Compound, Space group, Theory, Remark, Result
Al₂Mg₃O₆, "R3m, No. 160", PBEsol, -, hole effective mass mh* harmonically averaged over directions 3.013 m0; GH 54.27 GPa; Young's modulus E in the Hill approximation 146.2 GPa; C11 237.3 GPa; C12 147.6 GPa
Y3ScO6, R-3, vdW-DF2, doubtful, hole effective mass mh* harmonically averaged over directions 1.585 m0